Simulation summary

Stillinger-Weber (force field) predicts that ordered Hg0.5Zn0.5Se (Pmc21, no. 26) (remark: without LO-TO splitting) has a highest-frequency Γ mode without LO–TO splitting of 313 cm-1.